First-principles data

Task: estimate the HSE06+D3(BJ) result for triclinic AlGaSe4 in P1.
Answer: mean atomic volume 24.2 Å³ per atom

Task: estimate the rigid-ion Morse (force field) result for tetragonal MgZnO2 in P4/nmm (-2% biaxial strain in the (001) plane).
Answer: mean atomic volume 9.1 Å³ per atom

Task: estimate the GAM result for tetragonal CdZnSn2Sb4 in I-4 (at 4.5 GPa).
Answer: mean atomic volume 32.7 Å³ per atom

Q: What does PBEsol give for orthorhombic GaAlSb2 in Pmm2?
A: The mean atomic volume is 28.9 Å³ per atom.